Calculated properties

With OFR2, we obtain for monoclinic Sn₂Ga₂In₃(110) [C2/m] (film thickness 9.1 Å) an electron work function of 3.88 eV.